[DFT (r2SCAN)] MgFeAlO4 (space group Imma) (remark: not the ground state): formation energy per atom = -2.6 eV/atom
[HISS] Hf3Ru3Ge2Si (space group P-62m): average volume per atom = 16 Å3/atom
[HISS] AcSCl(110) (space group F-43m), film 17.2 angstroms in thickness: calculated smallest direct gap = 4.568 eV
[GAM] Yb2OS2 (space group P21/c), (010) surface, 6.7 Å film (remark: 4f levels left out): E_vac − E_VBM = 6.0 eV
[hybrid DFT (HSE06)] Sr2Ir3AuGa4 (space group C222), substitutional germanium impurity at the gallium site (site 1 of 3), substitution level 1/12 (remark: doubtful: it includes the strain energy of another functional's geometry): substitution energy E_sub = 0.0 eV
[DFT (r2SCAN)] Sr2InTaO6 (space group C2/m), substitutional selenium impurity at the oxygen site (3-fold site), substitution level 1/24: cell length a = 10.16 Å, cell parameter along the b axis = 5.757 Å, lattice parameter c = 5.812 Å, average distance from the dopant site to its 2 nearest neighbors = 2.484 Å, ΔV_atom/V_atom = 4.122 %
[hybrid DFT (HSE06)] Yb2NbAsO8 (space group I-4m2) (remark: 4f levels left out): calculated electronic band gap = 6.0 eV
[DFT (PBEsol)] Na3MoO3F3 (space group R3), neutral Na vacancy (site 3 of 3), 30-atom cell: net magnetic moment of the simulation cell (spin only) = 1 Bohr magnetons, largest local spin magnetic moment μ_spin = 0.215 Bohr magnetons
[DFT (r2SCAN)] ThAgAsO (space group P4/nmm): cell length a = 4.026 Å, lattice parameter c = 9.051 Å, theoretical density = 9.754 g/cm3, average nearest-neighbor distance = 2.580 Å, average distance between Ag and its 4 nearest neighbours = 2.743 Å
[HISS] V6RuCo (space group Pm-3), substitutional copper impurity at the cobalt site, substitution level 1/4: electronic density of states near the Fermi level (within about 0.4 eV) = 0.445 states/eV per atom
[BEEF-vdW] Li6Nb2PO6 (space group P1), middle pair (remark: doubtful: it includes the strain energy of another functional's geometry): pair interaction energy E_int (negative values indicate attraction) = -0.362 eV
[r²SCAN+D3(BJ)] ordered Hf0.5Ti0.5GeO4 (space group P2), neutral germanium vacancy (site 2 of 2), 24 atoms per supercell, pure elements as reference: defect formation enthalpy ΔHf = 11.3 eV
[hybrid DFT (HSE06)] CrMoAs2 (space group Pmc21): electronic density of states near the Fermi level (within about 0.2 eV) = 0.418 states/eV per atom
[DFT (r2SCAN)] ordered HfIrCoIn0.5Ga0.5 (space group P-4m2), substitutional lead impurity at the indium site, substitution level 1/4: cell length a = 4.450 Å, lattice parameter c = 6.331 Å, average distance from the dopant site to its 8 nearest neighbors = 2.791 Å, ΔV_atom/V_atom = 0.713 %
[MS-PBEl] Sc3Cu2Zn (space group P4/mmm), substitutional palladium impurity at the copper site, x_Pd = 25%: electronic density of states near the Fermi level (within about 0.4 eV) = 0.696 states/eV per atom
[r²SCAN+SOC] AgCuIn2Se4 (space group I-42m), substitutional antimony impurity at the selenium site, substitution level 1/16 (remark: doubtful: it includes the strain energy of another functional's geometry): substitution energy E_sub = 1.5 eV